DFT results

lanthanum praseodymium aluminum nitride (LaPr2AlN4) [No. 46], (310) facet
functional: r2SCAN+rVV10
surface energy γ: 1.43 J/m²

silver gallium selenide [No. 115], (001) facet
functional: r2SCAN+rVV10
surface energy γ: 0.48 J/m²

barium scandium indium sulfide (Ba3Sc8In3S16) [No. 166], (0001) facet
functional: r2SCAN+rVV10
surface energy γ: 0.20 J/m²

GeS4SeZr2 [No. 11], (10-1) facet
functional: r2SCAN
surface energy γ: 0.05 J/m²

Mg4Cd4O(O2)F12 [R3m], (0001) surface
functional: r2SCAN+rVV10
remark: perhaps lowered by a distortion
surface energy γ: 0.89 J/m²

GeIn4S4 [No. 205], (100) facet
functional: r2SCAN
surface energy γ: 0.61 J/m²

scandium tantalum carbide (Sc6Ta2C7) [No. 12], (221) facet
functional: r2SCAN
surface energy γ: 1.44 J/m²

YAu3 intermetallic [No. 63], (130) facet
functional: r2SCAN
surface energy γ: 0.99 J/m²

calcium hafnium zirconium nitride (CaHf2ZrN4) [No. 11], (001) facet
functional: r2SCAN
surface energy γ: 1.07 J/m²

Ag7AuBi6Cl42Cs14 [No. 2], (-112) facet
functional: r2SCAN
surface energy γ: 0.20 J/m²

lithium indium nitride (Li3In17N18) [No. 8], (001) facet
functional: r2SCAN
surface energy γ: 0.78 J/m²

rocksalt cesium bromide [No. 225], (100) facet
functional: r2SCAN+rVV10
surface energy γ: 0.15 J/m²